Calculated properties

Compound	Case	Theory	r_min(Au–O), charge state q = -2 [Å]	Δr(Au) from the lattice site, q = -2 [Å]	r_min(Au–O), charge state q = -3 [Å]	Δr(Au) from the lattice site, q = -3 [Å]
zircon-type HfSiO4	gold-for-silicon substitution	DD-RSH-CAM	1.91	0.69	1.93	0.88